bare GaN(10-10), surface Ga atom (bonded to 4 N, and to Hf of the adsorbate; 1.2 Å below the adsorbate-free surface's top heavy atom) beside the adsorbed product of the step HfCl4 → HfCl3* + Cl*, coverage 1.01 per nm²; r2SCAN ΔSCF on r2SCAN+rVV10 geometries (remark: its lab check passed, but had no case like this; the product may have lower forms); EB(Ga 2p3/2) − EB(substrate Ga 2p3/2) 0.51 eV; Ga 2p3/2 initial-state shift vs. the substrate line 0.64 eV; final-state relaxation term in BE(Ga 2p3/2) − BE(substrate Ga 2p3/2) -0.13 eV
cubic Y2O3 (Ia-3), Ge on Y's site, charge -1, on the Y site with 6 O at 2.28 Å, atom: O with 3 Y at 2.15 to 2.26 Å, 2.9 Å from the defect; r²SCAN; O Bader charge q (ground state) -1.42 e; change in O Bader charge relative to the perfect crystal 0.05 e
amorphous gallium-zinc oxide (1:5 Ga:Zn), O atom (bonded to 4 Zn; 3.13 Å from the defect) at an O vacancy holding two H (charge 0; as two H on metals; the missing O was bonded to 4 Zn; nearest metals Zn at 1.7 Å, Zn at 1.8 Å, Zn at 2.8 Å, Zn at 2.9 Å and Zn at 3.7 Å); r²SCAN (remark: not checked against measurements; a learned potential made the glass; with the core hole its sign may differ); initial-state O 1s core-level binding energy shift relative to the O average in the defect-free film -0.07 eV; change in the atom's initial-state O 1s binding energy on introducing the defect 0.13 eV
bare Ru(0001) versus amorphous Si3N4 with 4.3 NH2 and 4.3 NH per nm², initial uptake of bis(ethylcyclopentadienyl)ruthenium after the inhibitor 1,3-dimethylimidazol-2-ylidene (100 Pa; a full layer wherever it stays), precursor at 10 Pa; transition-state theory on r2SCAN+rVV10 (no better than guessing on published processes) (remark: this method missed its lab check on sticking probabilities; first steps on ideal surfaces, not a film's selectivity; one patch of a glass that a learned potential made; the slab has a lower form; this approach missed its lab check on selectivity; uptake on Ru(0001) is rough; uptake on Si3N4 is rough); base-10 logarithm of the uptake rate on Ru(0001) relative to Si3N4 at 150 °C -4.5; base-10 logarithm of the uptake rate on Ru(0001) relative to Si3N4 at 250 °C -3.7; base-10 logarithm of the uptake rate on Ru(0001) relative to Si3N4 at 350 °C -3.1
initially bare Pt(111), after adsorbing 11.2 I per nm², removal of one surface atom as PtI3(g), 0.80 nm² cell; r2SCAN+rVV10 (remark: not checked against measurements; a rebuilt layer, which a real surface needn't reach; an upper bound); minimum removal energy over the sites sampled, any ligands coming from the surface 2.72 eV
Si(100)-2×1 with the dangling bond of every dimer atom saturated by one F, etch step (*Si)SnF3 + HF(g) → *SiH + SnF4(g) (HF breaking the last Sn-Si back bond; once the site has reacted with 2 F2; Sn in place of the reacting Si atom), lateral cell size: 1.18 nm²; HSE06-D3(BJ)//r2SCAN+rVV10 (remark: not checked against measurements; may include the relief of strain in an etched pit); reaction energy from separated reactants to separated products 0.78 eV; reaction energy from separated reactants to adsorbed products 0.50 eV; desorption energy of the gas-phase product 0.27 eV
monoclinic hafnium(IV) oxide (No. 14), (F(O) + In(Hf)) complex, 0 charge state, on the oxygen site with 3 hafnium neighbors between 2.04 and 2.14 Å; r²SCAN; atoms-in-molecules (AIM) charge of one oxygen atom 3.1 Å from the defect's center -1.30 e; O Bader charge averaged over 2 atoms located 3.2 Å from the center of the defect -1.35 e; atoms-in-molecules (AIM) charge of one oxygen atom 3.3 Å from the defect's center -1.33 e; atoms-in-molecules (AIM) charge of one oxygen atom 3.6 Å from the defect's center -1.30 e; O Bader charge averaged over 2 atoms located 3.7 Å from the center of the defect -1.33 e; atoms-in-molecules (AIM) charge of one oxygen atom 3.8 Å from the defect's center -1.35 e
hexagonal vanadium disilicide; TASK (remark: not checked against measurements); resistivity–mean free path product for transport along a, constant-λ approximation 19.0 ×10⁻¹⁶ Ω m²; (ρ₀λ)_c, constant mean free path 17.4 ×10⁻¹⁶ Ω m²; (ρ₀λ)_avg, average over transport directions, constant mean free path 18.4 ×10⁻¹⁶ Ω m²
monoclinic ZrO2 (P21/c), interstitial O, charge +2, C1 symmetry, atom: the defect's O, with 2 O and 2 Zr as neighbours; r²SCAN; largest principal self-force constant with all other atoms frozen 24.3 eV/Å²; on-site IFC (intermediate axis, other atoms fixed) 14.8 eV/Å²; minimum principal value of the onsite force-constant tensor Φii (all other atoms clamped) 6.90 eV/Å²
Y–Pt pair (neutral atoms, isolated), lowest state found, E(AB) − E(A) − E(B); scalar-relativistic PBE0 (remark: not checked against measurements); interatomic potential at 0.8 Å 650.1 eV; interatomic potential at 0.9 Å 390.7 eV; interatomic potential at 1 Å 237.1 eV
wurtzite Al0.75Sc0.25N with Ca on 6.25% of the cation sites and compensating vacancies on 2.08% of the N sites, 0 GPa, one Al33Sc12Ca3N47 quasirandom supercell, lowest of the unconstrained ferroelectric switching paths found, 48 formula units; HSE06 on r2SCAN+rVV10 geometries; calculated bandgap (at the transition state) 2.61 eV
tetragonal polymorph of ZrO2 (P42/nmc) with tin replacing 18.8% of the host cations, stress-free, Zr26Sn6O64 SQS supercell, one configuration; GGA-PBEsol (remark: not checked against measurements); calculated bandgap (counting any defect levels) 3.59 eV
amorphous phase of In-Ga-Zn-O with 2:2:1 cation stoichiometry, O atom (of a hydroxyl; neighbours Zn at 2.02 Å (which has 4 O), Ga at 2.03 Å (5 O), In at 2.30 Å (6 O); H at 0.971 Å; 0.97 Å from the defect) at interstitial H (charge +1; as a hydroxyl; nearest metals Ga at 2.4 Å, In at 2.5 Å, Ga at 2.5 Å, Zn at 2.6 Å and Ga at 2.9 Å); r2SCAN ΔSCF (remark: a learned potential made the glass; without the cell's charged background, about 0.2 eV higher per unit of positive charge); ΔBE(O 1s) relative to the O mean in the defect-free film 1.84 eV
elementary step Ni(CH2CHCH2)* + H* → Ni* + CH3CHCH2* on NiSi2(111) with Si termination; harmonic transition-state theory on r2SCAN+rVV10//rev-vdW-DF2 (remark: the same calculation in rev-vdW-DF2 missed its lab check on barriers; the saddle is only one stage's, and another may be higher; DFT didn't follow the whole path); log10 of the site-normalized forward rate constant in s⁻¹ at unit coverages, 200 °C -10.7; log10 of the site-normalized forward rate constant in s⁻¹ at unit coverages, 300 °C -6.5; log10 of the site-normalized forward rate constant in s⁻¹ at unit coverages, 400 °C -3.5; log10 of the backward rate constant in site⁻¹ s⁻¹ at 300 °C and unit coverages -3.4
a-SiO2 with an OH site density of 4.1 sites/nm², (1-ethyl-1,4-cyclohexadiene)(ethylbenzene)ruthenium adsorbed on a full inhibitor layer of (dimethylamino)trimethylsilane (bound by SiMe3(NMe2) + H* → SiC3H9* + C2H7N; 2.8 per nm²), less one molecule per cell,, 1.45 nm² periodic slab model; transition-state theory on rev-vdW-DF2//r2SCAN+rVV10 (remark: not checked against measurements; one patch of a glass that a learned potential made; the slab has a lower form; with estimated vibrations); Arrhenius activation energy of molecular desorption at 250 °C 0.66 eV; log10 k_des (k_des in s⁻¹) for desorption of the intact molecule at 150 °C 11.2; log10 k_des (k_des in s⁻¹) for desorption of the intact molecule at 250 °C 12.7
hcp Ru(0001) / Pnma Rh2Si(010) junction, stacking from bottom to top, 12:2 coincidence cell, strain ≤ 2.4%, close-packed rows rotated by 3° from one crystal to the next; r²SCAN (remark: an idealized interface); Q_Bader/A of the lower Ru 0.1 e/nm²; areal net Bader charge of the upper Rh2Si -0.1 e/nm²
gaseous CHF2CH2⁻, singlet, in loosely held pieces, anion of: 2,2-difluoroethyl radical; ωB97X-D3(BJ); lowest Hirshfeld (stockholder) charge at any one fluorine centre -0.70 e; highest Hirshfeld charge on any F atom -0.14 e
gas-phase reaction Hf(NMe2)4 + HF → HfF(NMe2)3 + HNMe2; ωB97M-V//PBE0-D3(BJ) (remark: not checked against measurements); ΔrH(298 K) -117.0 kJ mol⁻¹; Gibbs free energy of reaction at 298 K and 1 bar -124 kJ mol⁻¹; Gibbs free energy of reaction at 500 K and 1 bar -130 kJ mol⁻¹; Gibbs free energy of reaction at 700 K and 1 bar -135 kJ mol⁻¹
CaSi (Cmcm), 0.2 at.% excess Si; RPBE + dilute-defect thermodynamics (remark: the same calculation in r2SCAN missed its lab check on diffusion in compounds; a lower path may exist); Arrhenius activation energy of Dc for the Si antisite-vacancy pair at 300 °C, including defect formation and migration 0.80 eV; Ea,eff for Si_i-mediated diffusion along [001] at 300 °C (formation + migration) 1.62 eV
rutile modification of TiO2, (100) film at +1% biaxial strain, space group C2/m, the ideal rutile cell's axes; PBEsol on r2SCAN+rVV10 geometries (remark: not checked against measurements; its symmetry isn't settled); site-averaged aa component of the Ti Born effective charge tensor 6.21 e; mean Born effective charge Z*bb of Ti 6.42 e; mean Born effective charge Z*cc of Ti 7.65 e; site-averaged aa component of the O Born effective charge tensor -3.11 e; mean Born effective charge Z*bb of O -3.21 e; mean Born effective charge Z*cc of O -3.82 e
3C-carborundum (No. 216), point defect Ta(Si), q = +1, defect density 1×10²⁰ cm⁻³, without phonon-carrier scattering; HSE06 (partly with r2SCAN force constants) + T-matrix and Boltzmann transport (remark: the same calculation in r2SCAN missed its lab check on dopants that give free carriers; the defect's scattering is probably a little low; from a small supercell, whose images affect the defect strongly); lattice thermal conductivity (T = 300 K, boundary mean free path Λb = 20 nm) 30.7 W/mK; lattice thermal conductivity (T = 300 K, boundary mean free path Λb = 100 nm) 65.6 W/mK; lattice thermal conductivity (T = 300 K, boundary mean free path Λb = 1000 nm) 97.6 W/mK
gallium-doped tetragonal ZrO2 (space group P42/nmc) with Ga on 12.5% of its cation sites and compensating vacancies on 3.12% of its O sites, stress-free, Zr28Ga4O62 SQS supercell, one configuration; GGA-PBEsol (remark: the same calculation in r2SCAN+rVV10 missed its lab check; the polar phase is strongly distorted; the tetragonal cell is distorted, and is tetragonal only on average); energy difference from the polar Pca2_1 phase, E − E(Pca2_1) -35.2 meV per formula unit
magnesium-doped tetragonal Hf0.5Zr0.5O2 (space group P42/nmc) with Mg on 3.12% of its cation sites and compensating vacancies on 1.56% of its O sites, epitaxially strained to the (111) plane of the polar phase at +3% biaxial strain, in its own lowest-energy orientation, single Zr16Hf15MgO63 SQS; r2SCAN+rVV10 (remark: this method missed its lab check; the tetragonal cell is distorted, and is tetragonal only on average); film energy relative to the polar orthorhombic phase (Pca2_1) film -3.9 meV per formula unit
solid Zr(C5Me5)(CH6B)3 (CH6B has SMILES [BH3-]C), molecular solid, space group P43, 4 formula units in the primitive cell; PBE0-D4//rev-vdW-DF2 (remark: the same calculation in rev-vdW-DF2 missed its lab check on differences between like compounds); static energy of sublimation ΔE_sub, phonons and molecular vibrations excluded 94.7 kJ mol⁻¹; ΔH_sub(298 K) estimated as ΔE_static − 2RT 89.7 kJ mol⁻¹; D4 contribution to ΔE_sub (static) 105.4 kJ mol⁻¹